compound & case & method & remark & mean effective coordination number of Ga & mean bond length of Ga [Å] & mean Bader charge of Ga [e] & shortest distance from Ga to Ga [Å] & shortest distance from Ga to O vacancy [Å] & mean change in the bond vectors far from the dopants [Å] \\
\hline
a free-standing (100) film of 6 cation layers cut from polar orthorhombic (Pca21) Hf0.5Zr0.5O2 & polar axis c, Hf and Zr in alternate planes, 1×2 cell, bare, doped with 2 Ga for Hf and 1 O vacancy per 51 Å² cell, dopants in the middle layers & r2SCAN+rVV10 & not checked against measurements; the doped film is only metastable & 3.95 & 1.873 & 1.94 & 4.95 & 2.35 & 0.15 \\
isolated TiO$_2$(101) slab of 6 cation layers cleaved from bulk anatase (I41/amd) & 2×1 cell, bare, doped with 2 Ga for Ti and 1 O vacancy per 39 Å² cell, dopants in the second cation layer & r2SCAN+rVV10 & not checked against measurements & 4.95 & 1.909 & 1.98 & 2.85 & 2.08 & 0.01 \\